Computed values

compound & space group & system & method & volume [Å³/atom] \\
\hline
rhombohedral Ga$_{3}$In$_{4}$P$_{3}$As$_{4}$ & R3m, no. 160 & at a pressure of 4.5 GPa & r2SCAN & 23.4 \\